Sr₂CaPBi (No. 123), at 6 GPa | HSEsol | calculated smallest direct gap: 0.462 eV
Cs$_2$CaMn$_2$Te$_4$ (C2/m) | HSE | calculated smallest direct gap: 2.931 eV | largest spin moment on one atom: 4.436 μB
Pb$_2$GeS$_4$ (P2$_1$/m) | TASK | calculated smallest direct gap: 2.477 eV; vs lab value: Pb2GeS4 (α, monoclinic, P21/c): band gap = 2.29 eV
BaBi$_2$S$_4$ (Cmcm), lattice parameters set to SrBi$_2$S$_4$ values | HSE | calculated smallest direct gap: 1.485 eV | median energy of the optical transitions: 4.169 eV
Ga$_2$S$_3$ (I4$_1$md) | PBEsol+D3 | calculated smallest direct gap: 2.695 eV; vs lab value: Ga2S3 (Cc): band gap = 3.2 eV
C6H6In2Br2Se4 (P-1), at 1 GPa | CAM-B3LYP+SOC | calculated smallest direct gap: 6.710 eV
Y3Lu3Ta2O14 (C2), +1.2% shear strain between [010] and [001] | r2SCAN+rVV10 | calculated smallest direct gap: 4.095 eV
MoS$_2$ (P$\bar{6}$m2), +1.5% equibiaxial strain in (0001) | HSE06+D3 | calculated smallest direct gap: 2.035 eV | energy relative to the unstrained cell: 6.977 meV/atom | mean in-plane stress, positive in tension: 4.210 GPa
Zn$_3$P$_2$O$_8$ (P$\bar{1}$), -2.25% [010] uniaxial strain, lateral dimensions fixed | evGW0@PBEsol (remark: doubtful: the pseudopotential, basis or grid may have caused an error) | calculated smallest direct gap: 6.506 eV
ZrSnTe$_4$ (Cmc2$_1$), ε_[010] = +1.5%, uniaxial | B1WC | calculated smallest direct gap: 0.994 eV
B$_2$S$_2$O$_9$ (C2) | HSE06+D3 | calculated smallest direct gap: 9.539 eV | hole mass (harmonic mean over directions): 2.658 m_e
GaSc$_2$N$_3$ (Cmcm), under biaxial strain of +3% in the (100) plane, other dimensions fixed | HSE | calculated smallest direct gap: 2.302 eV
Ga$_4$Al$_3$NAs$_6$ (R3m) | HSE | calculated smallest direct gap: 0.411 eV
Cu$_3$AgSn$_2$S$_4$Se$_2$ (P1) | TASK | calculated smallest direct gap: 0.218 eV
PbAu$_2$SiSe$_4$ (I222), lattice parameters set to BaAu$_2$SiSe$_4$ values | r²SCAN | calculated smallest direct gap: 0.774 eV
Ge$_3$SbO$_4$F$_3$ (P1) | HSE | calculated smallest direct gap: 3.702 eV
Sn$_3$HfSSe$_7$ (Cm) | GW (G0W0 from r2SCAN) | calculated smallest direct gap: 1.110 eV
CaPbSeS (P4mm) | HISS | calculated smallest direct gap: 1.068 eV | hole mass (harmonic mean over directions): 0.119 m_e
AgGaS$_2$ (P3m1) | HSE | calculated smallest direct gap: 2.123 eV | shear modulus (Hill average): 16.09 GPa | Young's modulus (Hill average): 45.20 GPa | elastic constant C11: 100.1 GPa | elastic constant C12: 74.36 GPa | elastic constant C13: 47.80 GPa; vs lab value: AgGaS2 (I-42d): band gap = 2.7 eV, shear modulus = 19 GPa, Young's modulus = 52 GPa
HfSi$_6$CGe$_6$ (Cm) | HSE (remark: doubtful) | calculated smallest direct gap: 0.400 eV
CaMgPH (R$\bar{3}$m), under biaxial strain of +2% in the (0001) plane, other dimensions fixed | HLE17 | calculated smallest direct gap: 2.803 eV
RbPbRhF$_6$ (F$\bar{4}$3m) | HSEsol | calculated smallest direct gap: 3.890 eV
SrLu$_2$HfO$_6$ (R$\bar{3}$), under biaxial strain of +2% in the (0001) plane, other dimensions fixed | HSE | calculated smallest direct gap: 5.355 eV | energy relative to the unstrained cell: 12.11 meV/atom | mean in-plane stress, positive in tension: 6.342 GPa
C$_{16}$H$_{11}$BrO (P2$_1$/c), at 1 GPa | DD-PBE0+SOC | calculated smallest direct gap: 3.558 eV